According to HSE06, MoRu5Si4 (No. 123) has a DOS near E_F (about ±0.2 eV) of 0.212 states/eV per atom, a Hill shear modulus of 104.6 GPa, a VRH Young's modulus of 281.1 GPa, an elastic modulus C11 of 574.0 GPa, an elastic modulus C12 of 153.2 GPa and an elastic modulus C13 of 179.1 GPa. At the TPSS level, A15 tantalum shows a DOS near E_F (about ±0.2 eV) of 0.910 states/eV per atom. At the v2-sregTM level, TiTe3 (P21/m) (+1.5% uniaxial strain along [100]) shows a DOS near E_F (about ±0.2 eV) of 0.351 states/eV per atom. At the PBEsol level, PdAuIn (No. 107) (-0.75% uniaxial strain parallel to [001]) shows a DOS near E_F (about ±0.2 eV) of 0.355 states/eV per atom, a ⟨v_F⟩ of 10.44 10⁵ m/s, an E_strained − E_unstrained of 0.008 meV/atom and a σ (uniaxial, tension positive) of -0.155 GPa. At the r2SCAN-L level, Ni5LiP (No. 123) (uniaxial ε_[110] = +4.5%, ε_⊥ = 0) shows a DOS near E_F (about ±0.2 eV) of 0.950 states/eV per atom, a spin polarisation near the Fermi level of -49.34 % and a highest spin moment of any atom of 0.353 μ_B. According to r²SCAN, SrCuZnAs2 (No. 119) has a DOS near E_F (about ±0.2 eV) of 0.364 states/eV per atom. At the rev-vdW-DF2 level, Co2S (No. 63) (at 8 gigapascals) shows a DOS near E_F (about ±0.2 eV) of 0.968 states/eV per atom. At the LDA (VWN) level, In2AlP2Sb (No. 164) shows a DOS near E_F (about ±0.2 eV) of 0.394 states/eV per atom. At the TM level, Ge6Si3C (I-4m2) (remark: doubtful) shows a DOS near E_F (about ±0.2 eV) of 0.043 states/eV per atom. At the PBEsol+SOC level, Pt3PdNi4 (No. 99) shows a DOS near E_F (about ±0.2 eV) of 1.581 states/eV per atom, a highest spin moment of any atom of 0.730 μ_B and a largest absolute orbital contribution to an atom's magnetic moment of 0.070 μ_B. At the BEEF-vdW level, Fe6GaCd (P4/mmm) (on the lattice of Fe6GaIn) shows a DOS near E_F (about ±0.2 eV) of 0.647 states/eV per atom, a spin polarisation near the Fermi level of -66.50 % and a highest spin moment of any atom of 2.601 μ_B. At the MS2 level, CoSn (No. 221) (same cell size and shape as CoAl) shows a DOS near E_F (about ±0.2 eV) of 0.809 states/eV per atom and a ⟨v_F⟩ of 2.558 10⁵ m/s.